DFT results

1. cubic MnAl3 (space group Pm-3m, cubic): r2SCAN, by a search for non-collinear orders total magnetic moment allowing for noncollinear order 2.08 μB per formula unit
2. Ba3SrMg2Ir2O12 (space group Pn-3m): r2SCAN, by a search for non-collinear orders total magnetic moment allowing for noncollinear order 0.00 μB per formula unit